Computed values

Crystal  Space group  System  Theory  Remark  Result
tetradymite-type Bi2Te2Se  R-3m  -  rev-vdW-DF2  -  calculated monolayer Eg,dir − Eg 0.33 eV; depth of the highest occupied state below the vacuum level in an isolated layer 5.59 eV; vacuum-level shift from one side of a freestanding layer to the other 0.00 eV; calculated band gap increase from bulk to freestanding monolayer 0.72 eV; areal magnetization of an isolated monolayer 0 μB per nm²
LiGeBO₄  No. 82  -  DFT (r2SCAN)  -  B0 98 GPa
Tm3Mg2Al  P-3m1  (11-21) surface  DFT (r2SCAN)  -  vacuum work function 3.29 eV
Mg2ZnO3  Immm  -  r2SCAN+rVV10  -  mean atomic volume 9.4 A^3/atom
BaNiTeO6  P312  -  DFT (r2SCAN)  -  formation enthalpy -1.64 eV atom⁻¹
calcium tin selenide (CaSnSe₂)  No. 123  -  r2SCAN+rVV10  -  formation enthalpy -1.38 eV atom⁻¹
Hf₇Mo(P₂O₇)₈  No. 1  -  DFT (r2SCAN)  the magnetic order is undecided  magnetic moment per atom 0.03 Bohr magnetons per atom
Sn3GeO8  Immm  interstitial Au  the study of a defect (r2SCAN, against HSE06's band edges)  -  defect formation energy (DFE) with EF at the center of the band gap, under defect-favoring growth conditions 4.30 eV; ΔEf of the interstitial (EF at mid-gap, μ of the pure element) 4.30 eV
In3BiTe  P3m1  -  r2SCAN+rVV10  -  calculated electronic band gap 0.00 eV
half-Heusler MgCuBi  -  -  DFT-PBEsol  -  formation enthalpy -0.13 eV atom⁻¹
intermetallic BaPt₃In₂ (101̄0)  No. 191  -  DFT (r2SCAN)  -  surface formation energy 0.89 J m⁻²
GaSiTe  No. 166  -  hybrid DFT (HSE06)  -  calculated direct gap Eg^dir 1.89 eV; calculated band gap in the presence of spin-orbit coupling 1.48 eV; ρ 4.39 g/cc; energy above the convex hull of competing phases 31 meV/atom